First-principles data

| Crystal | Symmetry | System | experiment | Method | Remark | Result |
|---|---|---|---|---|---|---|
| Pt-Al compound Pt5Al | P-62m | - | - | DFT-HSE06 | - | volume 14.9 Å³ per atom |
| cesium iridium selenide (CsIrSe2) | P-3m1 | - | - | DFT-PBEsol | - | volume 25.1 Å³ per atom |
| Y-Ag-Zn-Al compound YAgZnAl2 | I4mm | - | - | DFT-PBEsol | - | lowest optical phonon at the zone centre (negative if imaginary) 100.5 cm⁻¹; resistivity from phonons at 300 K (in the basal plane) 13.57 μΩ cm; resistivity from phonons at 300 K (along c) 18.11 μΩ cm; electron-phonon coupling constant λ 0.342; electrons' mean free path at 300 K 9.134 nm |
| zinc-blende MgSe | F-43m | +2.4% biaxial strain in the (001) plane, other dimensions held | unstrained MgSe (zinc blende, F-43m): band gap = 4.05 eV (300 K) | DFT-PBEsol | - | calculated smallest direct gap 2.294 eV |
| magnesium tantalum oxide (Mg5TaO6) | C2/m | - | - | DFT-r2SCAN | doubtful: a missing or small moment may come from starting with too little spin, or none | mean distance from the Ta site to its 6 nearest neighbours 2.224 Å |
| NbTa7 | P4/mmm | - | - | DFT-r2SCAN | - | lowest optical phonon at the zone centre (negative if imaginary) 93.09 cm⁻¹ |
| MgSO4 | I-4 | - | - | DFT-PBEsol | - | calculated smallest direct gap 5.713 eV |
| TiSnO4 | I41md | - | - | HSE12s | - | highest zone-centre vibration of the computed cell 824.0 cm⁻¹; energy of mixing from SnO2 and TiO2 in the P42/mnm structure 41.55 meV/atom |